Simulation summary

Q: What does r²SCAN+rVV10 give for Bi substituting for Cr (BiCr) in 2H-CrS<sub>2</sub> (space group P6<sub>3</sub>/mmc, No. 194) (1 in 8) (remark: doubtful)?
A: The substitution energy E<sub>sub</sub> is 4.35 eV.